hexagonal Fe3GaGe2 in P6/mmm, No. 191 was studied in DFT-r2SCAN, where its theoretical density equals 7.26 g/cm3, its energy relative to the most stable decomposition products equals 1 meV per atom, its cohesive energy per atom equals 4.18 eV per atom and its density of states at the Fermi energy equals 0.31 per eV per atom.
Within r2SCAN+rVV10, orthorhombic Tl2PtO2 in Ibam, No. 72 is found to have a theoretical density of 10.83 g/cm3 and a cohesive energy per atom of 3.81 eV per atom.
Within r2SCAN+U, monoclinic Li2CoFe3O6 in C2, No. 5 is found to have a theoretical density of 4.97 g/cm3 and an energy relative to the most stable decomposition products of 42 meV per atom.
monoclinic Li2ZrV2O5 in C2/m, No. 12 was studied in DFT-r2SCAN, where its theoretical density equals 4.97 g/cm3 and its cohesive energy per atom equals 5.92 eV per atom.
rock-salt RbI was studied in r2SCAN+rVV10, where its theoretical density equals 3.62 g/cm3, its energy relative to the most stable decomposition products equals -283 meV per atom and its cohesive energy per atom equals 2.85 eV per atom. Experiment gives RbI (Fm-3m) a density of 3.55 g/cm³ (NaCl type) and a cohesive energy of 2.7 eV per atom.
Within DFT (LDA), hexagonal ScNiP in P6_3/mmc, No. 194 is found to have a theoretical density of 5.33 g/cm3 and a density of states at the Fermi energy of 0.47 per eV per atom.
Within DFT-PBE, hexagonal NH4F in P6_3mc, No. 186 is found to have a theoretical density of 0.99 g/cm3, an energy relative to the most stable decomposition products of -47 meV per atom and a cohesive energy per atom of 3.51 eV per atom. Measurements on NH4F (P63mc) find a density of 1.015 g/cm³ (solid, 298 K).
Within r2SCAN+rVV10, tetragonal Mn2Ni3P3 in I4/mmm, No. 139 is found to have a theoretical density of 6.15 g/cm3, an energy relative to the most stable decomposition products of 48 meV per atom, a cohesive energy per atom of 4.61 eV per atom and a density of states at the Fermi energy of 0.41 per eV per atom.